Formula & Functional & Length of the breaking C-H bond in the transition state [Å] & r(H···O) of the newly forming bond in the transition structure [Å] & TS imaginary mode frequency with a frozen slab (absolute value) [cm-1] & net Bader charge of the adsorbate at the transition state [e] & E_ZPE(TS) − E_ZPE(IS) [eV] \\
\hline
cyclo[C(CH(CH3)2)CH(O)CHC(CH3)CHCH]* + O* → cyclo[C(CH(CH3)2)CH(O)CHC(CH2)CHCH]* + OH* on Ru(0001) & rev-vdW-DF2 & 1.38 & 1.37 & 1374 & -1.52 & -0.13 \\